{"compound": "Cd6RhO8", "space_group": "Fm-3m", "method": "HSE06", "calculated direct band gap [eV]": 1.18}
{"compound": "Ca2CdZnS4", "space_group": "I-42m", "method": "HSE06", "calculated direct band gap [eV]": 3.30}
{"compound": "Sc3AlO6", "space_group": "Cmc21", "method": "r2SCAN", "calculated direct band gap [eV]": 4.70}
{"compound": "ZnInPS", "space_group": "R3m", "method": "HSE06", "calculated direct band gap [eV]": 1.68, "density [g cm⁻³]": 4.37, "E_compound − E_competing phases [meV atom⁻¹]": 64}
{"compound": "K2GeSe4", "space_group": "P21/c", "method": "HSE06", "calculated direct band gap [eV]": 2.79}
{"compound": "Ag2SnTeSe2", "space_group": "Cmc21", "method": "HSE06", "calculated direct band gap [eV]": 0.75}
{"compound": "Cu2CdGeTe3S", "space_group": "Cm", "method": "HSE06", "calculated direct band gap [eV]": 0.83}
{"compound": "Zn4TeSe3", "space_group": "Pmn21", "method": "r2SCAN+rVV10", "calculated direct band gap [eV]": 1.83}